DFT results

| formula | case | method | remark | result |
|---|---|---|---|---|
| gas-phase ligand-exchange reaction NiCl2 + SiH2I2 → NiClI + SiH2ClI | - | transition-state theory with Eckart tunneling on PBE0-D3(BJ)//ωB97X-D3(BJ) | not checked against measurements | log10 of the bimolecular rate constant in cm³/(molecule·s) at 100 °C (high-pressure limit) -14.4; log10 of the bimolecular rate constant in cm³/(molecule·s) at 200 °C (high-pressure limit) -14.3; log10 of the bimolecular rate constant in cm³/(molecule·s) at 300 °C (high-pressure limit) -14.2; log10 of the bimolecular rate constant in cm³/(molecule·s) at 400 °C (high-pressure limit) -14.2 |
| diamond-cubic Ge | As–B complex (As(Ge)–B(Ge)), at the measured lattice, charge 0, C3v symmetry, local vibrational mode: the highest of 2, 2-fold degenerate | r2SCAN meta-GGA | - | harmonic frequency ω 537 cm⁻¹; harmonic frequency calculated in the 64-atom host supercell with one k-point 546 cm⁻¹; mode wavenumber in the harmonic approximation (defect B as B-10 rather than B-11) 561 cm⁻¹ |